Calculated properties

| Formula | Space group | Theory | Calculated band-gap energy [eV] |
|---|---|---|---|
| InMgAsSe | Pmm2, No. 25 | HSE | 1.19 |
| VScSr₂O₆ | Fm3̄m, No. 225 | HSE | 2.68 |
| Sn₆Co₄Te₃S₃ | R3̄, No. 148 | HSE | 0.88 |
| ScSbSe₃ | P6₃/m, No. 176 | HSE | 1.64 |